Simulation summary

We ran r²SCAN on Ba2ZnHfGeO3 in P4/nmm and found that its mass density is 7.33 g/cc, its ΔE vs. competing phases is 119 meV/atom, its cohesive energy per atom is 5.43 eV per atom and its total DOS at the Fermi energy is 0.09 per eV per atom.